Simulation summary

Compound  Space group  Functional  Remark  net magnetic moment μ [μB per atom]
Cu2HfSe3  C2/m  r2SCAN  -  0.00
PrTl2  Cmmm  r2SCAN  4f moments left out  0.00
Ca4Mg3In  R-3m  r2SCAN  -  0.00
Ba3GaO5  Pnma  r2SCAN  the magnetic order is undecided  0.11
NaHf3S6  P-3m1  r2SCAN+rVV10  -  0.00
Heusler ScPd2In  Fm-3m  PBEsol  -  0.00
LaPd3In6  Pmmn  r2SCAN  -  0.00
Tm4Mo4O11  Pbam  r2SCANh  4f moments left out  0.00
TlTeI3  P21/c  HSEsol  -  0.00
Ag2CuAsS4  I-4  r2SCAN  -  0.00
Ta3W2Os  Cmmm  r2SCAN  -  0.00
Sr2CuGa3  Fmmm  r2SCAN  -  0.00
Ta3O2  Aem2  r2SCAN+rVV10  -  0.00
Bi4TeSe2  R-3m  r2SCAN+D4  -  0.00
ZnInAlTe4  P2/m  r2SCAN+rVV10  -  0.00
La2CdIn5  I4/mmm  r2SCAN+rVV10  -  0.00
ordered Ga0.25Al0.75P  P-43m  HSE06  -  0.00
BaOsSi  P4/nmm  PBEsol  -  0.00
BaCu2SiS4  I222  HSE06  -  0.00
CaPb2RuO6  P21/c  r2SCAN  -  0.20
Ba2CrVO6  P63/mmc  r2SCAN+U  -  0.00
Ga4GeAs2Te  I-42m  r2SCAN+rVV10  -  0.00
In3VO6  R-3  r2SCAN  the magnetic order is undecided  0.00
monoclinic MnSb2S4  C2/m  r2SCAN+rVV10  -  0.00